DFT results

r2SCAN meta-GGA predicts that Sc<sub>4</sub>CoAu<sub>3</sub> (P4/mmm, No. 123) has a G-modulus of 46.7 GPa, a modulus of elasticity of 123 GPa, a Poisson coefficient of 0.32, a density of 9.31 g/cm^3, a hydrostatic bulk modulus of 113 GPa and a universal elastic anisotropy index of 0.16.